First-principles data

According to non-SCC DFTB+LJ (tight binding), C<sub>10</sub>H<sub>12</sub>N<sub>2</sub> (P2<sub>1</sub>/c, no. 14) (at 1 GPa) has a calculated VBM–CBM gap of 5.7 eV.